First-principles data

CuPdCl<sub>4</sub> in P-1, #2 by r2SCAN+rVV10 -> energy above the ground-state hull 15 meV atom⁻¹, cohesive energy (E<sub>coh</sub>) 3.05 eV/atom, crystal density 3.91 g/cm^3
Y4RhIr3 in P4/mmm, 193Ir Mössbauer spectrum by r2SCAN -> average Mössbauer isomer shift (IS) referenced to iridium metal 1.48 mm/s
Ba<sub>2</sub>PtAg<sub>2</sub> in C2/m, #12 by r2SCAN -> modulus of rigidity (G) 14.5 GPa, E-modulus 38.5 GPa, Poisson's ratio ν 0.32, crystal density 7.38 g/cm^3, bulk modulus (K) 35.5 GPa, A<sub>U</sub> 0.21
BaCa<sub>2</sub>Au<sub>3</sub> in Cmmm, #65 by r2SCAN -> reflectivity (450 nm) 28 %, reflectivity (550 nm) 36 %, reflectivity (633 nm) 56 %, reflectivity (650 nm) 59 %
La3Pt4Zn4 in Immm by r2SCAN -> optical absorption per unit volume of a small spherical particle in water between 400 and 700 nm 18 μm²/μm³, optical absorption per unit volume of a small spherical particle in water between 700 and 1350 nm 5.4 μm²/μm³
Rb<sub>2</sub>Li<sub>4</sub>Gd<sub>4</sub>S<sub>9</sub> in C2/m, #12 by r2SCAN -> electron DOS mass m<sub>de</sub> 1.6 m0, conduction band effective density of states N<sub>c</sub> at room temperature 4.9e+19 cm⁻³, energy difference from the first conduction band to the next with the same spin 0.50 eV, effective hole mass 1.6 m0, density-of-states mass m<sub>d</sub>* for holes 2.8 m0, effective density of states in the valence band at room temperature 1.2e+20 cm⁻³
Cs3PdH7 in P4/mbm by r2SCAN -> electron band mass 0.73 m0
calcium sulfosilicate in Pnma, #62 by r2SCAN -> elastic tensor component C<sub>11</sub> 100 GPa, elastic tensor component C<sub>12</sub> 55.6 GPa, elastic tensor component C<sub>13</sub> 44.8 GPa, elastic tensor component C<sub>22</sub> 145 GPa, elastic tensor component C<sub>23</sub> 69.7 GPa, elastic tensor component C<sub>33</sub> 154 GPa